r2SCAN predicts that amorphous LaAlO₃ with one added Y atom (net charge +3, mean of the cells) (remark: not checked against measurements; a learned potential made the glass) has an energy barrier to migrate 10 Å from the most stable site of 3.62 eV. r2SCAN predicts that an extra Au atom in fluorosilicate glass (SiOF) with 7% F (charge 0, mean over cells) (remark: not checked against measurements; the glass is a bond-switching model) has an energy barrier to migrate 10 Å from the most stable site of 0.76 eV. r²SCAN+rVV10 on r²SCAN geometries gives an extra Ni atom in organosilicate low-k glass (SiCOH) with one methyl group bonded to each Si (net charge +1, mean of the cells) (remark: not checked against measurements; the glass is a bond-switching model) an energy barrier to migrate 10 Å from the most stable site of 1.03 eV. PBEsol on r²SCAN geometries gives a single In impurity atom in densified SiO₂ glass (net charge +1, mean of the cells) (remark: not checked against measurements; the glass is a bond-switching model) an energy barrier to migrate 10 Å from the most stable site of 2.07 eV. DD-PBE0 on r²SCAN geometries predicts that amorphous La₂Si₂O₇ with one added Ir atom (net charge 0, mean of the cells) (remark: not checked against measurements; a learned potential made the glass) has an energy barrier to migrate 10 Å from the most stable site of 2.48 eV. DD-PBE0 on r²SCAN geometries predicts that an extra W atom in amorphous TiO2 (charge +6, mean over cells) (remark: not checked against measurements; a learned potential made the glass; a saddle is unconfirmed; a lower path may be missing) has an energy barrier to migrate 10 Å from the most stable site of 4.91 eV. PBEsol on r²SCAN geometries predicts that an extra Li atom in amorphous TeO2 (charge +1, mean over cells) (remark: not checked against measurements; a learned potential made the glass) has an energy barrier to migrate 10 Å from the most stable site of 0.84 eV. r2SCAN predicts that amorphous GeSe with one added Ni atom (net charge 0, mean of the cells) (remark: not checked against measurements; a learned potential made the glass) has an energy barrier to migrate 10 Å from the most stable site of 1.33 eV. PBEsol on r²SCAN geometries predicts that an extra Ge atom in organosilicate glass (SiCOH) with one methyl group to each Si (charge 0, mean over cells) (remark: not checked against measurements; the glass is a bond-switching model; a lower path may be missing) has an energy barrier to migrate 10 Å from the most stable site of 2.65 eV. r2SCAN predicts that amorphous Y₂Si₂O₇ with one added La atom (net charge +3, mean of the cells) (remark: not checked against measurements; a learned potential made the glass; a lower path may be missing) has an energy barrier to migrate 10 Å from the most stable site of 4.10 eV. r²SCAN+rVV10 on r²SCAN geometries predicts that amorphous HfSiO₄ with one added Li atom (net charge +1, mean of the cells) (remark: not checked against measurements; a learned potential made the glass) has an energy barrier to migrate 10 Å from the most stable site of 1.01 eV. r²SCAN+rVV10 on r²SCAN geometries gives amorphous La₂O₃ with one added Mo atom (net charge +1, mean of the cells) (remark: not checked against measurements; a learned potential made the glass; a saddle is unconfirmed; a lower path may be missing) an energy barrier to migrate 10 Å from the most stable site of 3.00 eV.